DFT results

When the (110) face of PdAgZn₂ [P4/mmm] (8.0 Å thick layer) is calculated with v2-sregTM (remark: doubtful), the electronic density of states near the Fermi level (within about 0.2 eV) is 0.335 states/eV per atom. When AuCuSeS₃ [P2₁/m] is calculated with HSE03+SOC, the computed Eg is 1.1 eV.